Calculated properties

At the HSE level, a Ta-on-C substitution in 4H-carborundum (P63mc, hexagonal) (4H polytype, quasi-cubic (k) C site, charge +3, Ta relaxed off the site, like an interstitial beside a vacancy) (remark: from a small supercell, whose images affect the defect strongly) shows a smallest eigenvalue of the on-site force-constant matrix of Ta of 27.6 eV/Å², an on-site force constant of Ta along the intermediate principal axis of 40.7 eV/Å² and a Ta self-force constant along the stiffest principal axis of 41.2 eV/Å².